{"compound": "Ti3WIr2", "space_group": "P4/mmm", "system": "(110) surface, 8.8 Å film", "method": "optPBE-vdW", "density of states within about 0.2 eV of the Fermi level [states/eV per atom]": 0.910}
{"compound": "BaPdO3 (100) surface", "space_group": "C2/m", "system": "9.7 Å thick", "method": "HISS+SOC", "calculated smallest direct gap [eV]": 4.376}